1. AgTaxSb1−xO3 (x = 0.75)/KTaO3 heterostructure on a (001) YInO3 substrate: a dielectric-dependent hybrid + SOC (remark: this method failed a lab check: barrier for electrons) ΔEc (second layer relative to the first layer) -0.127 eV